r²SCAN run on Ta₆W₃Mo intermetallic (P2₁/m) finished: total magnetic moment per atom = 0.00 μ_B/atom